Simulation summary

r²SCAN run on Y4HfRh5 [No. 123] finished: volume = 19.4 Å³ per atom
r²SCAN run on Ca3O2(SO4) [No. 36] finished: volume = 14.6 Å³ per atom
r2SCAN+U run on NiCr2GeO6 [No. 146] finished: volume = 9.7 Å³ per atom
r²SCAN run on Ti12AuSn3 [No. 47] finished: volume = 17.6 Å³ per atom